First-principles data

We ran VASP (PBE) on Sb in Si(001) under +0.5% strain exposed to In at Δμ_In = −0.28 eV and found that its E_surf is 1.12 J m-2, its clearing potential Δμ_clear is -0.531 eV, its distance in chemical potential to a phase boundary is 0.25 eV and its seg. energy is -1.66 eV.